{"compound": "chlorine-assisted abstraction HCOOH* + Cl* → HCOO* + HCl* on Mo(110) precovered with 5.3 Cl per nm²", "system": "periodic surface cell of 1.12 square nanometres", "method": "harmonic transition-state theory on RPBE//rev-vdW-DF2", "remark": "an adsorbed state may be short-lived; the layer rearranges into a higher form than its reference, and a lower one may exist; only an estimate, as no saddle converged", "log10 of the site-normalized backward rate constant in s⁻¹ at unit coverages, 300 °C": 7.1}
{"compound": "reaction MoCl* + H* → Mo* + HCl* on Mo/Si-terminated tetragonal MoSi2(110)", "method": "harmonic transition-state theory on RPBE//rev-vdW-DF2", "log10 of the site-normalized backward rate constant in s⁻¹ at unit coverages, 300 °C": 11.9}